We ran ωB97M(2)//PBE0-D3(BJ) on the gas-phase reaction SiCl3(NEtMe) → SiCl3(NHMe) + C2H4 (remark: not checked against measurements) and found that its reaction enthalpy at 298 K is 79.6 kJ/mol. When C migration by the interstitial mechanism in BN (F-43m) (path: the lowest for long-range travel, charge 0) is calculated with DFT (r2SCAN) (remark: a rival form or path lies close; not checked against measurements), the migration volume (positive if pressure raises the barrier) is -0.1 Å³, the slope of the migration barrier with tensile biaxial strain in the (001) plane (minimum over orientations) is -114 meV/%, the slope of the migration barrier with tensile biaxial strain in the (001) plane (maximum over orientations) is 181 meV/%, the slope of the migration barrier with tensile strain under uniaxial stress along [110] (minimum over orientations) is -168 meV/% and the slope of the migration barrier with tensile strain under uniaxial stress along [110] (maximum over orientations) is 120 meV/%. When a Hf atom (in C6H19BHfN3O2; bonded to 3 N and O, and to O of the surface) of the adsorbed product of the step B-O-H* + Hf(NMe2)4 → B-O-Hf(NMe2)3* + HNMe2 (earlier: BCl3 binds at O-H and loses Cl as HCl, then H2O replaces the grafted group's Cl with OH, releasing HCl (twice)) on α-cristobalite SiO₂(101) surface with 4.9 single silanol groups per nm² (coverage 0.61 per nm²) is calculated with PBEsol ΔSCF on r2SCAN+rVV10 geometries (remark: not checked against measurements; the product may have lower forms; less sure for a transition metal in a compound), the core-level Hf 4f7/2 binding-energy shift (relative to Hf bonded to 4 N in gaseous Hf(NMe2)4) is 0.63 eV. When the reaction NbCl5(g) + 11/2 Si2Cl6(g) + H2(g) → NbSi2(s) + 9 SiCl4(g) + 2 HCl(g) is calculated with RPBE//rev-vdW-DF2 (remark: this method missed its lab check, putting depositions too far uphill), the electronic reaction energy is -0.99 eV, the reaction free energy with each gas at 1 bar (200 °C) is -2.90 eV, the reaction free energy with each gas at 1 bar (300 °C) is -3.25 eV and the reaction free energy with each gas at 1 bar (400 °C) is -3.58 eV. We ran DFT-PBEsol on perovskite BaTiO₃ with 1 N_O and 1 F_O substitutions in 8 formula units (lowest arrangement found, stress-free, space group Cm, pseudocubic axes a ≤ b ≤ c, single domain at 0 K and fixed strain) (remark: the same calculation in r2SCAN+rVV10 missed its lab check; functionals disagree over twofold along one direction; the cell is polar, so this may be a frozen ferroelectric's response) and found that its mean static permittivity is 119, its static permittivity along a is 164, its static permittivity along b is 164 and its static permittivity along c is 30.4. When the reaction N-H* + MoCl5 → N-MoCl4* + HCl on NH-functionalized TiN(111) with all sites of the next N plane taken by NH (0.93 nm² cell, gas at 10 Pa) is calculated with transition-state theory on r2SCAN+rVV10 (remark: this method missed its lab check on sticking probabilities; a lower path may exist; crowded by its periodic images; the adsorbed molecule is an ion), the log10 of the net rate per site in s⁻¹, ignoring competing reactions (150 °C) is -4.3, the log10 of the net rate per site in s⁻¹, ignoring competing reactions (250 °C) is -1.2, the log10 of the net rate per site in s⁻¹, ignoring competing reactions (350 °C) is 0.9 and the log10 of the net rate per site in s⁻¹, ignoring competing reactions (450 °C) is 2.4. When MoCl5 adsorbed on bare W(110) surface (1.13 nm² cell) is calculated with RPBE//r2SCAN+rVV10 (remark: not checked against measurements; a lower, reacted state exists), the molecular adsorption energy (negative if bound) is -4.13 eV. When the gas-phase dissociative ionization e⁻ + GaH2(NH2) → GaH(NH2)⁺ + H + 2 e⁻ is calculated with CCSD(T)//ωB97X-D3(BJ) (remark: not checked against measurements), the thermochemical threshold energy at 0 K is 10.32 eV. When one Kr atom in Si₃₂C₁₆O₄₈H₃₂ supercell representing OSG (SiCOH) with one CH₂ bridge per three oxygen bridges (at one cell's bottleneck, in a ring of 10 Si, 3 C and 7 O atoms, centred 1.6 Å from the nearest atom of the undisturbed glass, closest contact Kr to H 2.42 Å, at the transition state) is calculated with r2SCAN+rVV10 (remark: the glass is a bond-switching model), the harmonic wavenumber of the guest with the glass held still (highest mode) is 170 cm-1 and the harmonic wavenumber of the guest with the glass held still (2nd highest mode) is 90 cm-1. When cerium-doped HfO₂ in the polar Pca2_1 phase, Ce on 6.25% of cation sites ((111) film at -2% biaxial strain, one quasi-random Hf30Ce2O64 cell, lowest unconstrained path found for polarization reversal in 32 formula units) is calculated with r2SCAN+rVV10 (remark: not checked against measurements), the switching barrier is 33.8 meV per formula unit. When a metal with a share of the trapped electrons at an O vacancy holding one H (charge -1; with two electrons trapped on metals) in amorphous In-Ga-Zn oxide (In:Ga:Zn = 4:1:1) is calculated with DFT (r2SCAN) (remark: such values missed their lab check; a learned potential made the glass; some sites may ionize in a larger cell; some sites aren't minima in HSE06; some sites include a lasting rearrangement of the glass; most sites are probably less stable than at charge +1), the size of the quadrupole coupling C_Q of ⁷¹Ga (mean over 4 sites where that is Ga) is 16.4 MHz, the size of the quadrupole coupling C_Q of ⁷¹Ga (lowest of 4 sites where that is Ga) is 8.9 MHz, the size of the quadrupole coupling C_Q of ⁷¹Ga (highest of 4 sites where that is Ga) is 27.6 MHz and the scatter (1σ) of the size of the quadrupole coupling C_Q of ⁷¹Ga (over 4 sites where that is Ga) is 8.9 MHz. We ran r2SCAN+rVV10 on a shorted capacitor of polar (Pca21) HfO2 (001) between N-ended MoN(0001) electrodes (8 cation planes thick, NiAs-type MoN strained to fit the film, abrupt single-domain model, polarization counted from cubic fluorite, polarity named as it started, planes counted from the interface that the polarization points away from) (remark: not checked against measurements; the electrode is strained by up to 5.7%; the film didn't stay uniform, so its phase and any polarization are only the starting ones; an electrode reconstructed) and found that its out-of-plane polar cation-anion offset in cation plane 2 is 0.49 Å, its out-of-plane polar cation-anion offset in cation plane 3 is 0.51 Å, its out-of-plane polar cation-anion offset in cation plane 4 is 0.53 Å, its out-of-plane polar cation-anion offset in cation plane 5 is 0.54 Å, its out-of-plane polar cation-anion offset in cation plane 6 is 0.54 Å and its out-of-plane polar cation-anion offset in cation plane 7 is 0.55 Å.